Calculated properties

formula & case & method & remark & result \\
\hline
glassy InGaZnO$_{4}$ & O atom (bonded to 3 In and 1 Zn; 3.43 Å from the defect) at interstitial H (charge -1; as H on metal; nearest metals Zn at 1.7 Å, In at 1.8 Å, Zn at 2.8 Å, In at 2.8 Å and Ga at 2.9 Å) & DFT-r2SCAN & such values missed their lab check; a learned potential made the glass; usually not the lowest form at this charge; the sign means little, as η is near 1 & ¹⁷O quadrupolar coupling constant C_Q 2.39 MHz; asymmetry η$_{Q}$ of the quadrupole coupling tensor 0.93 \\
hydroxylated wurtzite ZnO(0001), with 5.6 bridging OH per nm² & surface Zn atom (bonded to 3 O, and to O of the adsorbate; 1.3 Å below the adsorbate-free surface's top heavy atom) beside intact adsorbed MeOH, coverage 0.92 per nm² & r2SCAN ΔSCF on r2SCAN+rVV10 geometries & the slab has an unscreened polarization field; the slab's own field lowers the top's lines by roughly 0.2 eV against the substrate's; its calibration, in a metal, may not carry over; a bond of the surface opens & BE(Zn 2p3/2) relative to E$_{vac}$ of the surface prior to adsorption (single-line experimental calibration) 1024.65 eV \\